Computed values

Cs2CdSnTe4 (space group I-4, No. 82)
functional: r²SCAN
bulk modulus B: 16 GPa

tsumoite (BiTe)
functional: r2SCAN+rVV10
bulk modulus B: 32 GPa

BaCuO2 (space group Cmcm)
functional: r²SCAN
bulk modulus B: 88 GPa
expt.: BaCuO2 (Im-3m): bulk modulus 114 GPa

CaSb2Te4 (space group R-3m, No. 166)
functional: r²SCAN
bulk modulus B: 23 GPa

ZrSn2 (space group Fddd)
functional: r2SCAN+rVV10
bulk modulus B: 99 GPa

CdInPS (space group R3m)
functional: r²SCAN
bulk modulus B: 64 GPa

ordered Hf0.5Zr0.5Ge2 (space group Amm2, No. 38)
functional: r²SCAN
bulk modulus B: 119 GPa

ZnCo2O4 (space group Fd-3m, No. 227)
functional: r²SCAN
bulk modulus B: 230 GPa

Sc2Pt3Ga5 (space group Cmc21)
functional: r²SCAN
bulk modulus B: 134 GPa

K4OsO6 (space group R-3c, No. 167)
functional: r²SCAN
bulk modulus B: 34 GPa

Mg4TeSe2S (space group P-4m2, No. 115)
functional: r²SCAN
bulk modulus B: 48 GPa

LaMg4Cu (space group P-62m, No. 189)
functional: r²SCAN
bulk modulus B: 46 GPa

Rh3Zn4 (space group R-3, No. 148)
functional: r²SCAN
bulk modulus B: 181 GPa

Li2BaTe2 (space group I4/mmm, No. 139)
functional: r2SCAN+rVV10
bulk modulus B: 33 GPa

Zn3BeTe4 (space group P-43m, No. 215)
functional: r²SCAN
bulk modulus B: 52 GPa

YbPSe3 (space group R-3, No. 148)
functional: r2SCAN+rVV10
bulk modulus B: 25 GPa